Simulation summary

| formula | symmetry | system | method | result |
|---|---|---|---|---|
| Zn3HgS4 | P-43m | - | PBEsol | volume per atom 20.7 Å³ per atom |
| Zr<sub>2</sub>Ni | I4/mcm, #140 | +1.2% [100] uniaxial strain | PBEsol | λ<sub>ep</sub> 0.785; mean free path l<sub>e</sub> of conduction electrons at room temperature 2.244 nm |